First-principles data

1. low-density amorphous structure of InGaZnO4 at 5.53 grams per cubic centimetre, Zn atom (neighbours O at 1.89, 1.94, 2.02 and 2.06 Å; nearest metal In at 3.06 Å), defect-free, quenched sample 4: HSE06 ΔSCF on r2SCAN geometries (remark: not checked against measurements; a learned potential made the glass) Zn 2p BE shift vs. mean Zn BE of the defect-free film 0.06 eV